Computed values

According to DFT-r2SCAN, ZrNbSi2As2 in P4mm has a ρ_0 × λ (∥ c) of 52.17 10⁻¹⁶ Ω m².

According to rVV10, Ta2NbVS8 in #25 (remark: without LO-TO splitting) has a highest Γ-point phonon frequency of 382 1/cm.

At the DFT-r2SCAN level, HfSnO4 in #15 ((100) in-plane biaxial strain of -0.75%) (remark: without LO-TO splitting) shows a highest Γ-point phonon frequency of 754 1/cm.

At the PET-MAD-S 1.6 (machine-learned potential) level, CdPb3SSeTe2 in #8 shows a minimum optical phonon frequency ω_min at the Γ point (imaginary modes negative) of 29.30 1/cm.

At the DFT-HSE06 level, ordered RhCd0.5Zn1.5 in #65 shows a V/N of 14.7 Å3/atom.

At the DFT-r2SCAN level, IrPt3 in I4/mmm shows a V/N of 15.0 Å3/atom.

According to DFT (LDA), NbW4 in #139 has an average DOS within approximately ±0.2 eV of the Fermi level of 0.349 states/eV per atom.

At the DFT-r2SCAN level, Ba4PbO5 in #79 (remark: without LO-TO splitting) shows a highest Γ-point phonon frequency of 405 1/cm.